First-principles data

Cl_O defect in a-In-Ga-Zn-O with a cation ratio of In:Ga:Zn = 4:1:1 by HSE06 (relaxed in HSE06) (remark: a learned potential made the glass; not checked against measurements; the sites that gave a value needn't be typical) → standard deviation across sites of the reaction energy ΔE for V_O (q = +2) + ½Cl2 → filled vacancy (q = +1) at EF = E_CBM 0.61 eV
Hf0.5Zr0.5O2:Y (Pca2₁, 12.5% cation-site substitution, 3.12% of O sites vacant for charge balance), (001) film under 0% biaxial strain, one quasirandom Hf14Zr14Y4O62 supercell, lowest of the unconstrained polarization-reversal paths found, 32 f.u. reversed by HSE06 on r2SCAN+rVV10 geometries (remark: not checked against measurements) → polarization switching barrier 59.7 meV per formula unit
Mo [Im-3m], interstitial nitrogen atom paired with a substitutional phosphorus atom on the molybdenum site, separated by 3.52 Å, 2 host atoms adjacent to both, 6 Mo around N, 108-site supercell by r²SCAN (remark: not checked against measurements; the interaction reaches far, so further shells and periodic images may matter) → binding energy (positive for attraction) 0.128 eV
layered hexagonal (held flat) AlN with In on 4.17% of the cation sites and Y on 4.17% of the cation sites, stress-free, one quasi-random Al44In2Y2N48 cell by LDA (remark: not checked against measurements) → lattice constant a 3.323 Å, unit-cell edge c 4.194 Å
amorphous In-Ga-Zn oxide (In:Ga:Zn = 2:1:3), Zn atom (bonded to 4 O; 2.51 Å from the defect) at interstitial H (charge -1; as H on metal; nearest metals In at 1.8 Å, Ga at 1.9 Å, Zn at 2.5 Å, Zn at 3.2 Å and In at 3.3 Å) by LAK on r2SCAN geometries (remark: such values missed their lab check; a learned potential made the glass; usually not the lowest form at this charge; includes a lasting rearrangement of the glass) → nuclear quadrupole coupling constant C_Q of ⁶⁷Zn 22.8 MHz
interstitial F in amorphous InGaZnO4 of low density (4.75 g/cm³), mean over sites by DD-PBE0 (remark: a learned potential made the glass; not checked against measurements; a lower hop is often missed; one hop doesn't show how mobile it is) → smallest single-hop migration energy barrier for F at charge -1 0.86 eV
baddeleyite (ZrO2), defect pair of a Si atom occupying a Zr lattice site and a Nb atom occupying a Zr lattice site (SiZr–NbZr), charge -1, spin 1, about C1 symmetry, nucleus: O with 3 Zr at 2.15 to 2.22 Å and 1 Nb at 2.30 Å, 2.3 Å from the atom with the most spin by r2SCAN on HSE06 geometries → CQ(¹⁷O) -1.34 MHz, N↑ − N↓ in the atom's Voronoi cell 0.042 electrons
an extra Rh atom in amorphous Ta3N5, charge +3, Fermi level at mid-gap, mean over cells' lowest sites by DD-PBE0 on r2SCAN geometries (remark: not checked against measurements; a learned potential made the glass) → solution energy relative to an isolated Rh atom -5.68 eV
hydroxylated anatase TiO2(001) slab with 4.7 terminally bound OH per nm² of surface, O atom (in C6H15O3Ti; bonded to C and Ti; one of 2 alike) of the adsorbed product of the step O-H* + Ti(OEt)4 → O-Ti(OEt)3* + EtOH, at a coverage of 0.78/nm² by HSE06 ΔSCF on r2SCAN+rVV10 geometries (remark: not checked against measurements; the real surface's full reconstruction is left out; the product may have lower forms) → core-level O 1s binding-energy shift (relative to O bonded to C and Ti in gaseous Ti(OEt)4) 0.20 eV
rutile SnO2 [P42/mnm], Cr atom occupying a Sn lattice site (CrSn), charge 0, spin 1, about D2h symmetry, nucleus: Sn with 6 O at 2.05 to 2.08 Å, 3.16 Å from the atom with the most spin, mean of 2 alike by PBEsol on HSE06 geometries (remark: the isotropic part lacks core polarization) → isotropic component of the tin-119 hyperfine tensor -317 MHz, axial component b of the tin-119 hyperfine tensor (A∥ = A_iso + 2b) -4.55 MHz
fluorinated α-Al2O3(0001), θ(F) = 10.2 nm⁻², reaction Al* + 3 F* + CH4(g) → Al vacancy + AlF2(CH3)(g) + HF(g) at a top Al atom (originally bonded to 3 F and 3 O), after surface restructuring, in a cell of 1.37 nm² by ωB97M-V//r2SCAN+rVV10 (remark: r2SCAN+rVV10 missed its lab check on which materials etch; the surface has many rebuilt forms, and lower ones may exist) → energy of the overall reaction per atom removed 6.35 eV
the gas-phase protolysis WOF3I + HI → WOF2I2 + HF by transition-state theory with Eckart tunneling on ωB97M-V//ωB97X-D3(BJ) (remark: this method missed its lab check on rates) → log10 of the high-pressure-limit rate constant (cm³ molecule⁻¹ s⁻¹) at 100 °C -21.9, log10 of the high-pressure-limit rate constant (cm³ molecule⁻¹ s⁻¹) at 200 °C -20.2, log10 of the high-pressure-limit rate constant (cm³ molecule⁻¹ s⁻¹) at 300 °C -19.1, log10 of the high-pressure-limit rate constant (cm³ molecule⁻¹ s⁻¹) at 400 °C -18.3
a-HfO2 with 6.7 surface OH sites per nm², band of the O-H stretch of weakly hydrogen-bonded OH bonded to two Hf (the lower in wavenumber of 2 such; one mode per cell) at the reacting site before the step O-H* + O-HfCl3* → (O)2HfCl2* + HCl (earlier: HfCl4 binds at O-H and loses Cl as HCl), A_cell = 1.2 nm² by r2SCAN+rVV10 (remark: such values missed their lab check in r2SCAN+rVV10; one small patch, and a learned potential made the glass; rough for a hydrogen-bonded group) → anharmonic wavenumber estimated from a Morse potential 3469 1/cm
initially bare tetragonal SrTiO3(001), SrO-ended, after replacing 7.4 O per nm² by S, 1.21 nm² cell by r2SCAN+rVV10 (remark: a rebuilt layer, which a real surface needn't reach) → Bader charge averaged over added S bonded to 4 Sr and 1 Ti -1.30 e, S–Ti bond length averaged over added S with 4 Sr and 1 Ti neighbours 2.513 Å, ⟨d_S–Sr⟩ for added S with 4 Sr and 1 Ti neighbors 2.823 Å
amorphous In-Ga oxide (In:Ga = 2:1), Ga atom (neighbours O at 1.87, 1.91, 1.96 and 2.24 Å; H at 1.64 Å; nearest metal Ga at 2.81 Å; 1.64 Å from the defect) at an O vacancy holding one H (charge +1; as H on metal; the missing O was bonded to 2 In and 2 Ga; nearest metals Ga at 1.8 Å, In at 2.2 Å, Ga at 2.3 Å, In at 2.4 Å and Ga at 3.4 Å) by LAK ΔSCF on r2SCAN geometries (remark: not checked against measurements; a learned potential made the glass; the structure isn't a minimum in HSE06; without the cell's charged background, about 0.2 eV higher per unit of positive charge) → Ga 2p chemical shift in binding energy, referenced to the average of all Ga sites in the defect-free film 0.16 eV
hexagonal La2O3, defect pair of a N atom occupying an O lattice site and an Al atom occupying a La lattice site (NO–AlLa), charge +2, at a 4-fold site of O, C1 symmetry, local vibrational mode: the 5th highest of 5, shared by the defect's Al and N by r²SCAN → fractional contribution of the defect's nitrogen atom to the kinetic energy of the mode 0.56, fractional contribution of the defect's aluminum atom to the kinetic energy of the mode 0.22, fraction of the mode's kinetic energy on an O atom 1.78 Å from the defect's Al (larger fraction of 2 such atoms) 0.09, fractional contribution to the kinetic energy of the mode from one oxygen atom located 1.38 Å from the defect nitrogen 0.04, fraction of the mode's kinetic energy on an O atom 1.78 Å from the defect's Al (smaller fraction of 2 such atoms) 0.02, inclination to the c axis of the motion of the nitrogen atom in the defect 74 degrees
3C-SiC (F-43m) with Ti on 6.25% of the Si sites (3.0×10²¹ cm⁻³), periodic array of neutral dopants, at the undoped r2SCAN lattice, no spin-orbit coupling by HSE06 on r2SCAN geometries (remark: not checked against measurements) → mean energy of the second-lowest Ti d level in the conduction band above the valence band edge 4.01 eV, onset of the second-lowest Ti d-derived conduction-band level above the VBM 3.66 eV, top of the next-to-lowest Ti d band inside the conduction band, referenced to the VBM 4.16 eV, percent occupancy of the second-lowest Ti d resonant level in the conduction band 0.0 %, on-site Ti contribution to the second-lowest Ti d state in the conduction band 70 %
GaN [P63mc], oxygen interstitial at an a-type edge dislocation threading along [0001], Burgers vector 1/3⟨11-20⟩, line along [0001], glide plane (1-100), core structure: 8 ring, one defect per 10.4 Å of line by r²SCAN (remark: this method missed its lab check in Si; the clean core has a lower form, which was corrected for; the core shifts or is rebuilt, so it depends on the defects' spacing) → Eb to the dislocation (q = 0, Eb > 0 attractive) 5.13 eV, Eb to the dislocation (q = +2, Eb > 0 attractive) 4.10 eV, Eb to the dislocation (q = +1, Eb > 0 attractive) 4.61 eV
Si, defect pair of the Si self-interstitial and Au at a substitutional site (Si_i–Au_Si), overall spin moment 1 μB when the defect charge is 0, 0 μB when it is -1, metastable arrangement when it is 0 by HISS (remark: it has rearranged away from the named sites; one charge is never the lowest (negative U); one vibration describes it poorly; such barriers missed their lab check, and real ones can be far lower) → Eb,n (classical, CC diagram, q = 0 before capture) 0.04 eV, Marcus barrier for conduction-band electron capture by the 0 charge state 0.01 eV
otherwise H-passivated Ge(001)-2×1 surface, reaction BCl2* + H* → BCl* + HCl(g) (elimination from an adsorbed fragment; the group's Cl leaves with the other site's H, and its B atom bonds to that site) at neighbouring atoms of two dimers in one row (Ge-BCl2 and Ge-H), lateral cell area of 2.56 nm² by r2SCAN+rVV10 → d(Cl–H) at the TS (bond formed) 1.62 Å, d(B–Ge) at the TS (bond formed) 2.34 Å, TS bond length of the B–Cl bond that is cleaved 2.46 Å, TS bond length of the Ge–H bond that is cleaved 2.09 Å, lower bound on the size of the imaginary frequency along the reaction coordinate at the TS 696 1/cm
LaF3 (0001) surface, ligand transfer F* + Ga(CH3)3 → CH3* + GaF(CH3)2, which hands CH3 to a top La atom (originally bonded to 9 F), A = 1.33 nm² per surface cell by ωB97M-V//r2SCAN+rVV10 (remark: r2SCAN+rVV10 missed its lab check on barriers; a higher saddle may lie on the way; a lower path may exist; the ligand ends on another atom) → effective barrier including desorption, defined as the largest rise from any state to a later state 2.73 eV
Pmc2₁ MgZnO2 with an Si-for-Mg substitution level of 3.12% (6.6×10²⁰ cm⁻³), ordered alloy, neutral dopants in a periodic supercell, undoped r2SCAN lattice parameters, without SOC by LAK on r2SCAN geometries (remark: not checked against measurements) → doped-to-undoped band velocity ratio at the Fermi surface, corrected for supercell band folding 1, spectral weight of the unfolded band at the Fermi surface 94 %, Si character of the band at the Fermi surface 0.5 %, projected weight of the undoped band on the atom to be replaced, at the Fermi surface 0.3 %
step SiH2I2* → SiH2I* + I* on Si-precovered CsCl-type RuSi(110) (Ru/Si termination, 14.4 Si nm⁻²), lateral cell area: 0.97 nm² by RPBE//rev-vdW-DF2 (remark: the reactant is unbound in this method, so this means little) → forward activation barrier from the adsorbed reactant 0.88 eV
MoO2Br2* + Si* → MoO2Br* + SiBr* on Mo3Si(110) (Si termination, precovered with 8.9 Si per nm²), lateral cell area: 1.35 nm² by rev-vdW-DF2 (remark: this method missed its lab check on clean surfaces' barriers; the surface itself rearranges; only an estimate, as no saddle converged) → Ea relative to separately adsorbed reactants 0.22 eV, ΔΔE_TS (covered − clean, each vs. gas phase) 0.28 eV
h-BN, defect pair of a vacant N site and a C atom occupying a B lattice site (VN–CB), q = +1, S = 1/2, near-C_2v symmetry, at the experimental lattice constants by DD-PBE0 on HSE06 geometries → total boron spin population 0.35 electrons, total carbon spin population 0.58 electrons, total nitrogen spin population 0.07 electrons
product complex of the gas-phase abstraction SiH(N(CH3)2)3 + F → Si(N(CH3)2)3 + HF, calculated as a doublet by PBE0-D3(BJ)//ωB97X-D3(BJ) (remark: not checked against measurements) → H(298 K) − ΣH(free reactants, 298 K) -216.2 kJ/mol
interstitial S in the subsurface of Si-terminated NiSi2(111), 2.0 S nm⁻², minimum-energy site for 2.58 Å ≤ depth ≤ 5.16 Å by rev-vdW-DF2 (remark: this method missed its lab check on pure metals; a whole plane shifted sideways, so it may depend on the slab's size) → absorption energy (S referenced to gas-phase H2S − H2, negative = exothermic) 3.14 eV, relative energy vs. surface S 4.18 eV
am-SiO2 with a surface F concentration of 4.1 at./nm², N atom (in C8H24MoN4; bonded to 2 C and Mo, and to Si of the surface) of reacted Mo(NMe2)4 (inserted into a surface Si-O bond), at a coverage of 0.69/nm² by HSE06 ΔSCF on r2SCAN+rVV10 geometries (remark: not checked against measurements; one small patch, and a learned potential made the glass; the surface is metastable, as it has a lower form; other products may be lower) → N 1s core-level shift (CLS) vs. N bonded to 2 C and Mo in gas-phase Mo(NMe2)4 2.05 eV
ZnO, defect pair of a vacant Zn site and a F atom occupying an O lattice site (VZn–FO), spin state with total moment 1 μB for defect charge 0 and 0 μB for defect charge -1 by HSE06 (remark: such values missed their lab check) → Franck–Condon relaxation energy in charge state 0 after a vertical transition from charge state -1 0.54 eV, Huang–Rhys factor S for relaxation in charge state 0 from the geometry of charge state -1 17, effective harmonic phonon energy of the q = 0 potential energy curve in the 0/-1 configuration coordinate diagram 25 meV, Franck–Condon relaxation energy in charge state -1 after a vertical transition from charge state 0 0.86 eV, Huang–Rhys factor S for relaxation in charge state -1 from the geometry of charge state 0 24, effective harmonic phonon energy of the q = -1 potential energy curve in the 0/-1 configuration coordinate diagram 31 meV
isolated Mo adatom on Pt(111) covered with 0.25 ML of N by r2SCAN+rVV10 (remark: not checked against measurements; the adatom is metastable, as it's lower once it enters or rearranges the surface; it may sink or react before it hops; the program warned about an electronic state; the added element's arrangement is assumed) → hopping diffusion barrier E_hop along the lowest-barrier direction 0.912 eV
free-standing Hf0.5Zr0.5O2 slab (parent phase: tetragonal P42/nmc, orientation: (001), cation layers: 6), indexed with a = 3.6 Å, b = 3.6 Å, c = 5.2 Å, Hf and Zr on alternating planes, each surface with 2 × (2 F in place of one O) per 26 Å² by r2SCAN+rVV10 (remark: not checked against measurements; it may have no barrier to the lower form; only metastable) → surface stress fxx (x along the 5.06 Å cell edge, tensile > 0) -0.70 N/m, in-plane surface stress normal to the 5.06 Å lattice vector (positive = tensile) -5.91 N/m, absolute shear surface stress along the 5.06 Å lattice vector 0.35 N/m
amorphous Ga-Zn oxide (Ga:Zn = 5:1), O atom (bonded to 3 Ga and 1 Zn; to 2 Ga and 1 Zn without the defect; 2.48 Å from the defect) at an O vacancy (charge 0; the missing O was bonded to 2 Ga and 1 Zn; nearest metals Ga at 1.3 Å, Zn at 1.8 Å, Ga at 2.4 Å, Ga at 2.9 Å and Zn at 3.5 Å) by HSE06 on r2SCAN geometries (remark: such values missed their lab check; a learned potential made the glass) → ¹⁷O NMR quadrupolar coupling parameter C_Q 3.44 MHz